Computed values

r²SCAN+rVV10 gives AlHf6P2 (space group P-6, hexagonal) a density of 11.62 g/cm³, an energy above competing phases of 16 meV/atom, a cohesive energy of 6.52 eV/atom and a states at Fermi level of 0.36 per eV per atom. r²SCAN gives ordered Sn0.8Si0.2 (space group P41, tetragonal) a density of 5.28 g/cm³, an energy above competing phases of 75 meV/atom, a cohesive energy of 3.47 eV/atom and a states at Fermi level of 0.00 per eV per atom. r²SCAN gives O5RhSr3 (space group Pmc21, orthorhombic) a density of 5.10 g/cm³, an energy above competing phases of 251 meV/atom and a cohesive energy of 4.93 eV/atom. r²SCAN+rVV10 gives NiHfS3 (space group R-3m) a density of 5.61 g/cm³, an energy above competing phases of 47 meV/atom, a cohesive energy of 5.40 eV/atom and a states at Fermi level of 0.34 per eV per atom. r²SCAN+rVV10 predicts that GaReI6 (space group P-1) has a density of 5.49 g/cm³, an energy above competing phases of 118 meV/atom and a cohesive energy of 2.66 eV/atom. r²SCAN+rVV10 gives B4Sb3Zn (space group P1, triclinic) a density of 5.60 g/cm³, an energy above competing phases of 46 meV/atom, a cohesive energy of 4.39 eV/atom and a states at Fermi level of 0.08 per eV per atom. r²SCAN predicts that SrFeAsO (space group Imm2) has a density of 5.51 g/cm³, an energy above competing phases of -11 meV/atom and a cohesive energy of 4.60 eV/atom. r²SCAN predicts that AgNi2Y6 (space group Immm, orthorhombic) has a density of 5.62 g/cm³, an energy above competing phases of 13 meV/atom, a cohesive energy of 4.34 eV/atom and a states at Fermi level of 1.06 per eV per atom. r²SCAN+rVV10 predicts that Bi5Ni2ScY2 (space group C2/m, monoclinic) has a density of 8.98 g/cm³, an energy above competing phases of 23 meV/atom, a cohesive energy of 4.19 eV/atom and a states at Fermi level of 0.13 per eV per atom. r²SCAN gives Ag3BaP (space group P3m1, trigonal) a density of 7.00 g/cm³, an energy above competing phases of 160 meV/atom, a cohesive energy of 3.18 eV/atom and a states at Fermi level of 0.14 per eV per atom. r²SCAN+rVV10 predicts that BaWC2 (space group P1) has a density of 7.51 g/cm³, an energy above competing phases of 86 meV/atom, a cohesive energy of 6.59 eV/atom and a states at Fermi level of 0.16 per eV per atom. r²SCAN predicts that AlCa3Co5Si6 (space group Pmm2, orthorhombic) has a density of 4.45 g/cm³, a cohesive energy of 4.58 eV/atom and a states at Fermi level of 0.449 per eV per atom. r²SCAN predicts that Heusler Co2MnSi (space group Fm-3m) has a density of 7.66 g/cm³, an energy above competing phases of -122 meV/atom, a cohesive energy of 4.83 eV/atom and a states at Fermi level of 0.28 per eV per atom. r²SCAN gives GaGeSi2N5 (space group Cm) a density of 4.90 g/cm³ and a cohesive energy of 5.08 eV/atom. r²SCAN gives O5Pt3Rh (space group P-3m1, trigonal) a density of 11.56 g/cm³, an energy above competing phases of 130 meV/atom, a cohesive energy of 4.60 eV/atom and a states at Fermi level of 0.29 per eV per atom. r²SCAN+rVV10 predicts that Ba2(AsO4)F (space group P21/c) has a density of 5.04 g/cm³, an energy above competing phases of 44 meV/atom and a cohesive energy of 5.33 eV/atom. r²SCAN gives Zn2SiO4 (space group P21/c) a density of 4.97 g/cm³ and a cohesive energy of 4.91 eV/atom. Experimentally, Zn2SiO4 (willemite, R-3) has a density of 4.17 g/cm³ (X-ray density from cell). r²SCAN+U+rVV10 gives CrTiF8 (space group P-1) a density of 3.37 g/cm³ and an energy above competing phases of 7 meV/atom. r²SCAN gives LaTa5N4 (space group I-4m2) a density of 12.58 g/cm³, an energy above competing phases of 155 meV/atom, a cohesive energy of 7.36 eV/atom and a states at Fermi level of 0.38 per eV per atom. r²SCAN predicts that Mn4BeAlB4 (space group Pmmm) has a density of 5.51 g/cm³, an energy above competing phases of 41 meV/atom, a cohesive energy of 4.87 eV/atom and a states at Fermi level of 0.38 per eV per atom. r²SCAN+rVV10 gives LiMnPb3S9Ta4 (space group R3m, rhombohedral) a density of 7.82 g/cm³, a cohesive energy of 5.30 eV/atom and a states at Fermi level of 0.19 per eV per atom. r²SCAN predicts that Zr4V2CH (space group Fd-3m, cubic) (NM calculation) has a density of 6.48 g/cm³, a cohesive energy of 5.44 eV/atom and a states at Fermi level of 0.936 per eV per atom. r²SCAN predicts that B2Ti (space group I41/amd, tetragonal) has a density of 4.55 g/cm³, a cohesive energy of 6.78 eV/atom and a states at Fermi level of 0.048 per eV per atom. As measured, B2Ti (P6/mmm) has a density of 4.5 g/cm³ (whisker) and a cohesive energy of 445 kcal/mol (derived from formation enthalpy at 298 K). r²SCAN predicts that Ag3HfO5Rh (space group C2/m, monoclinic) has a density of 7.73 g/cm³, an energy above competing phases of 66 meV/atom and a cohesive energy of 4.87 eV/atom. r²SCAN gives In5Si2 (space group P-3m1, trigonal) a density of 5.62 g/cm³, an energy above competing phases of 231 meV/atom, a cohesive energy of 2.82 eV/atom and a states at Fermi level of 0.42 per eV per atom. r²SCAN+rVV10 predicts that AuGeP (space group P21/c) has a density of 8.47 g/cm³, an energy above competing phases of -86 meV/atom and a cohesive energy of 3.97 eV/atom. r²SCAN+U gives HfNi2O4 (space group P2/c, monoclinic) a density of 8.06 g/cm³ and an energy above competing phases of 34 meV/atom. r²SCAN+U gives LaMnO4Rh (space group P-1, triclinic) a density of 6.79 g/cm³ and an energy above competing phases of 82 meV/atom. r²SCAN predicts that BiO4Si2 (space group P-1, triclinic) has a density of 4.20 g/cm³, an energy above competing phases of 39 meV/atom and a cohesive energy of 5.83 eV/atom. r²SCAN+rVV10 predicts that H7LuMgTi (space group P-1, triclinic) has a density of 5.16 g/cm³, an energy above competing phases of 52 meV/atom, a cohesive energy of 3.25 eV/atom and a states at Fermi level of 0.09 per eV per atom. r²SCAN+rVV10 gives N6P3Sc (space group P21, monoclinic) (NM calculation) a density of 3.39 g/cm³ and a cohesive energy of 5.33 eV/atom. r²SCAN+rVV10 gives Ru2Si2O9 (space group P1) a density of 4.28 g/cm³ and a cohesive energy of 5.64 eV/atom.